DFT results

At the GFN1-xTB (tight binding) level, In2GaAlN4 (Pm) shows an energy of mixing from Ga3AlN4 and In3AlN4 in the Pm structure of -60.08 meV/atom.